r2SCAN meta-GGA gives Ba2SiGeO6 (P21) a volume of 16.6 Å³ per atom. PET-MAD-S 1.6 (machine-learned potential) predicts that Ga4AsSb3 (Amm2) has a volume of 27.4 Å³ per atom.